HSE06 hybrid DFT run on rutile germanium oxide (P4_2/mnm, tetragonal), substitutional manganese impurity at the germanium site, charge 0, spin 3/2, about D2h symmetry, nucleus: Ge with 6 O at 1.87 to 1.91 Å, 2.87 Å from the atom with the most spin, mean of 2 alike (remark: the isotropic part lacks core polarization) finished: ⁷³Ge A-tensor principal component with the smallest absolute value = -5.27 MHz, ⁷³Ge hyperfine principal value A2 (ordered by magnitude) = -5.31 MHz, principal component of A(⁷³Ge) with the largest absolute value = -6.04 MHz